Calculated properties

With DFT (PBEsol), we obtain for Cs1 Na1 Se1 (No. 129) a lowest optical phonon frequency at Γ (imaginary shown as negative) of 48.79 cm^-1, an average electronic part of the relative permittivity of 4.238, a long-wavelength refractive index n∞ averaged over polarisation directions of 2.059 and a refractive index difference ne − no of -0.007.

Calculations on Mo1 Ru2 Si1 (No. 123) with DFT (PBEsol) (remark: without LO-TO splitting) yield an ω_max(Γ) of 357 cm^-1.

With PET-OMat-S (machine-learned potential), we obtain for copper zinc tin sulphide (No. 82) (under biaxial strain of +1.2% in the (001) plane) a strain energy per atom of 1.371 meV atom⁻¹ and a ⟨σ∥⟩ (tension positive) of 0.888 GPa.

Calculations on LiAlTe2 (P-3m1) with AM05 yield a volume of 23.7 Å³/atom.

Calculations on Hf1 Pt2 S2 Se4 (No. 156) with rVV10 (remark: without LO-TO splitting) yield an ω_max(Γ) of 299 cm^-1.

With Hartree-Fock, we obtain for Al2 In1 N5 Sc2 (No. 166) (under 12 GPa) a calculated direct band gap of 10.46 eV.

With hybrid DFT (HSE06), we obtain for As2 Ba1 Pd2 Sr1 (No. 164) a calculated VBM–CBM gap of 0.00 eV.

With PET-MAD-S 1.6 (machine-learned potential), we obtain for Al2 Sc3 Zn1 (No. 123) a volume of 19.0 Å³/atom.